second transition structure along the aqueous reaction pathway for F⁻-mediated Si–Ge scission in SiGe modeled as a SiF3-Ge(GeH3)3 cluster, 3 further explicit waters, etchant at 1 mol/L, associative path; at this point: Si-O forms
functional: B3LYP-D4/C-PCM
Si-Ge bond distance (bond to the leaving group): 2.419 Å
imaginary frequency magnitude: 64 1/cm
interatomic distance r(Si-O) for the developing bond: 2.673 Å
∠(incoming group···central atom–leaving group): 80 degrees

isolated Ag adatom on Mg(0001)
functional: r2SCAN+rVV10
nearest-neighbor Mg distance at the saddle point of the minimum-barrier hop: 2.60 Å
transition-state height above the clean surface's topmost atom, for the lowest-barrier hop: 1.70 Å
magnitude of the Hirshfeld atomic spin population N↑ − N↓ of the adatom at the easiest hop's saddle point: 0.00 Bohr magnetons

MgO(111) surface carrying 13.1 bridging OH groups per nm², gain peak (mostly the C-H stretch of CH3 bonded to N; the 2nd highest in wavenumber of 3 such) in the infrared difference spectrum (after less before, reacting groups only, field normal to the surface, 20 cm-1 line width) of the step O-H* + Hf(NMe2)4 → O-Hf(NMe2)3* + HNMe2, slab model with a cell area of 0.9 nm²
functional: r2SCAN+rVV10
remark: not checked against measurements; the product may have lower forms
height-matched single-line IR intensity gained per simulation cell: 170 km/mol

α-cristobalite SiO2(101) with 4.9 single silanols per nm², C atom (in C5H14OSbSeSi; bonded to 3 H and Si; one of 3 alike) of the adsorbed product of the step O-Sb(OEt)2* + Se(SiMe3)2 → O-Sb(OEt)(Se(SiMe3))* + SiMe3(OEt) (earlier: Sb(OEt)3 binds at O-H and loses OEt as EtOH), coverage 0.61 per nm²
functional: r2SCAN ΔSCF on r2SCAN+rVV10 geometries
remark: not checked against measurements; the product may have lower forms; less sure, as electrons probably drifted into a level that the hole pulls down
core-level C 1s binding-energy shift (relative to C bonded to 3 H and Si in gaseous Se(SiMe3)2): 0.02 eV
final-state (screening) part of the C 1s shift (relative to C bonded to 3 H and Si in gaseous Se(SiMe3)2): -0.48 eV

gallium monoarsenide (GaAs), vacancy on the gallium sublattice complexed with an arsenic antisite on the gallium site, overall spin moment 0 μB when the defect charge is -1, 1 μB when it is -2
functional: DFT-HSE06
remark: from an extrapolated curve; such barriers missed their lab check, and real ones can be far lower
classical hole trapping barrier from configuration-coordinate potential energy curves, defect charge -2 before capture: 2.43 eV

amorphous oxide with a metal composition of In:Ga:Zn = 5:1:6, O atom (neighbours Zn at 2.01 Å (which has 5 O), In at 2.13 Å (5 O), In at 2.15 Å (6 O), In at 2.55 Å (5 O)), no defects, quench #6, broadening = 1 eV, energy calibrated to expt. ZnO peak
functional: LAK with a full core hole on r2SCAN geometries
remark: not checked against measurements; a learned potential made the glass
O K-edge absorption cross section at the 1st of 3 peaks: 1.26 Mb
O K-edge XAS intensity at the top of peak 2 of 3 (as a cross section): 0.83 Mb
O K-edge XANES intensity at the top of peak 3 of 3 (as a cross section): 0.62 Mb

amorphous oxide with a metal composition of In:Ga:Zn = 2:1:3, O atom (bonded to 1 In and 2 Zn; 2.86 Å from the defect) at an O vacancy (charge 0; the missing O was bonded to 1 In, 1 Ga and 2 Zn; nearest metals Zn at 1.6 Å, Zn at 1.6 Å, In at 2.0 Å, Ga at 2.3 Å and Zn at 3.3 Å)
functional: LAK on r2SCAN geometries
remark: such values missed their lab check; a learned potential made the glass
nuclear quadrupole coupling constant C_Q of ¹⁷O: 3.81 MHz

oxygen interstitial close to the amorphous La2O3/amorphous SiO2 interface, 3.2 Å from interface 1 inside amorphous La2O3, coordinated by 4 La + 1 O in the +2 charge state and by 4 La in the -2 state, Fermi level at the a-La2O3 valence-band maximum, isolated O2 molecule as reference
functional: HISS
remark: one site in one model; includes a wider rearrangement of the stack; the defect moves or rebonds away from this site; not converged with the cell's size; its depth differs with its charge; not checked against measurements
E^f (q = -2): 3.84 eV